1. ScCoSn (Fmmm), (110) face, 6.8 Å thick film: PBE work function 3.55 eV
2. NiCu2Al4 (R3m), (11-20) face, 4.1 Å thick film: PBE work function 4.21 eV
3. IrCuAl4 (I422), (100) face, 9.1 Å thick film: vdW-DF-cx work function 4.14 eV
4. Cu2SnBi (P-6m2), (11-20) face, 6.4 Å thick film: optB88-vdW work function 4.40 eV
5. SrCuNiAs2 (I-4m2), (100) face, 8.3 Å thick film: LDA work function 3.99 eV
6. Ni4InSb (P-6m2), (11-20) surface, 6.3 Å film: vdW-DF-cx work function 4.51 eV
7. iron tetraboride (Pnnm), (001) face, 6.0 Å thick film: PBE (remark: doubtful) work function 5.40 eV
8. NiO (Fm-3m), (001) surface, 6.1 Å film: PBE (remark: doubtful) work function 3.98 eV; vs experimental value: NiO (NaCl type, Fm-3m): work function = 5.55 eV